DFT results

formula	space group	system	method	remark	result	lab value
Cl-covered Si(001)-2×1	-	band of the symmetric Ge-H stretch of GeH3 bonded to Ge (one mode per cell) at the reacting site after the step GeH4(g) + Cl* → GeH3* + HCl(g) (at a surface Ge atom next to Si), 2.4 nm² cell	rev-vdW-DF2	the product may have lower forms	harmonic vibrational wavenumber ν̃ 2079 1/cm	-
a-Al₂O₃-coated a-In₃GaZn₂O₈	-	Ga atom (bonded to 4 O at 1.81 to 1.94 Å; 6.4 Å into the amorphous In3GaZn2O8 from the interface) in a stack	PBEsol ΔSCF on HSE06 geometries	atoms' shifts narrowly missed their lab check; one small model of the interface	ΔBE(Ga 2p) vs. the amorphous In₃GaZn₂O₈ interior mean 0.13 eV; initial-state contribution to the Ga 2p core-level shift relative to the mean line inside the amorphous In₃GaZn₂O₈ 0.16 eV; final-state term of ΔEB(Ga 2p) relative to the mean line inside the a-In₃GaZn₂O₈ -0.03 eV	-
β-Ga₂O₃	C2/m	complex of a C atom occupying an O lattice site and a Ti atom occupying a Ga lattice site, charge -1, at a 4-fold site of O and a 6-fold site of Ga, C1 symmetry, local vibrational mode: the only one	HSE06 at r2SCAN's lattice	its lab check passed, but had no case like this	ω_harm 930 1/cm	-
Ge substituting for Si together with added H near the amorphous SiO₂/amorphous InGaZnO₄ interface (structural model 2)	-	distance from interface 1 into the amorphous SiO₂: 2.5 Å	DFT-HSE06	one site in one model; not checked against measurements	ΔE of the passivation reaction with H₂ molecules as reference, EF = midgap of a-InGaZnO₄ (ΔE < 0 exothermic) -1.48 eV	-
D019 Al₃Y	P6₃/mmc	-	RPBE	-	cell length a 6.3497 Å; cell length c 4.6342 Å	a = 6.276, c = 4.582 Å (Ni3Sn type, single crystal, X-ray diffraction)
monoclinic HfO₂	-	Pd atom occupying a Hf lattice site, total spin moment of 0 μB in the 0 charge state and 1 μB in the -1 charge state	DD-r2SCAN	the host also self-traps holes; such values missed their lab check	spectral width of the emission at T = 0 K (h⁺ capture, initial q = -1) 0.56 eV	-
Cu_6 cluster on the bare buckled-dimer Ge(100) surface in its p(2×2) cell	-	putative global minimum, unreacted with the surface	HSE06+D3(BJ)//r2SCAN+rVV10	the same calculation in r2SCAN+rVV10 missed its lab check; an atom lies within the surface; includes the cost of raising sunken adatoms to the surface	Eb/n relative to isolated adatoms (positive = attractive) 0.39 eV	-
gaseous CuCp(N2)	-	name: (cyclopentadienyl)(dinitrogen)copper	ωB97M-V without VV10//ωB97X-D3(BJ)	not checked against measurements	α_iso (static, electronic) 14.1 Å^3	-
scission of surface-bound Ru(CO)₃ into surface-bound Ru(CO)₂ and CO on Ru(101̄5)	-	-	rev-vdW-DF2	-	Ru-C bond length in the transition state (breaking bond) 2.19 Å; magnitude of the imaginary frequency at the transition state in the rigid-slab approximation 64 1/cm; net Bader charge of the adsorbate at the transition state -0.76 e; zero-point vibrational energy correction to the forward reaction barrier -0.03 eV	-
reaction Al(iPr-amd)(CH3)2* → Al(iPr-amd)(CH3)* + CH3* on Al/Co-terminated CoAl(110)	-	iPr-amd: N,N'-diisopropylacetamidinate	harmonic transition-state theory on RPBE//rev-vdW-DF2	the reactant is unbound in this method, so this means little	log10(k1/s⁻¹), forward step, T = 200 °C 11.4; log10(k1/s⁻¹), forward step, T = 300 °C 11.6; log10(k1/s⁻¹), forward step, T = 400 °C 11.8	-
β-Si₃N₄	P6₃/m	B atom occupying a N lattice site, threefold-axis N site (2c), charge state 0, off-site B configuration, defect density 1 × 10^20 cm^-3, isotropic average	PBEsol (partly with r2SCAN force constants) + T-matrix and Boltzmann transport	the same calculation in r2SCAN missed its lab check; this method makes the pure crystal's conductivity far too high	κph at T = 200 K 166 W m⁻¹ K⁻¹; κph at T = 400 K 79.8 W m⁻¹ K⁻¹; κph at T = 600 K 52.9 W m⁻¹ K⁻¹	-
regular Si-Si bond with added NH near the interface of nitrided SiO2 on Si(001)	-	distance from interface 1 into the Si: 1.2 Å	DFT-r2SCAN	one site in one model; a metastable level in HSE06; a lower structure may be missing; the same calculation in HSE06 missed its lab check	thermodynamic charge-state transition energy (-1/-2) from the top of the silicon valence band 0.74 eV	-
NH₂N* → NHN* + H* on Mo(110)	-	-	rev-vdW-DF2	this method missed its lab check	reaction barrier measured from the adsorbed reactant 1.08 eV	-
WSe₂ monolayer covered by a parallel-oriented MoSe₂ monolayer in AbA BcB registry	-	sites lettered from the bottom, anions in capitals, strained to a common lattice, doped by two symmetric gates, carriers at 300 K, atoms held fixed, steps are vacuum above minus below, each extrapolated to the plane midway between the outermost atoms	DFT (LDA)	the same calculation in r2SCAN+rVV10 missed its lab check	electrostatic potential difference across the stack at a hole concentration of 3×10¹³ cm⁻² -119.8 mV; electrostatic potential difference across the stack at a hole concentration of 1×10¹³ cm⁻² -115.7 mV; electrostatic potential difference across the stack at a hole concentration of 0.3×10¹³ cm⁻² -114.1 mV; potential step at zero carrier density -113.4 mV; potential step at an n-type carrier density of 0.3×10¹³ cm⁻² -118.0 mV; potential step at an n-type carrier density of 1×10¹³ cm⁻² -127.8 mV	-
θ-TaN	-	Ir atom occupying a Ta lattice site	DFT-r2SCAN	a doubtful electronic state; not checked against measurements	trace of the relaxation volume tensor 1.3 Å^3; slope of the defect formation energy versus biaxial strain in the (001) plane (tensile positive) -37 meV/%; slope of defect formation energy vs. axial tensile strain, uniaxial stress in the [100] direction -13 meV/%	-
clean (100) surface of TiN	-	reaction MoCl5 → MoCl4* + Cl* at a full inhibitor layer of butanal (bound by butanal → C4H7O* + ½ H2; 5.6 per nm²), less one molecule per cell,, 1.78 nm² surface unit cell	rev-vdW-DF2//r2SCAN+rVV10	not checked against measurements; from a constrained structure, not a true saddle	transition-state energy relative to the separated reactants -0.67 eV; transition-state destabilization by the inhibitor (positive if raised), inhibited minus uninhibited surface at their respective best sites 4.15 eV	-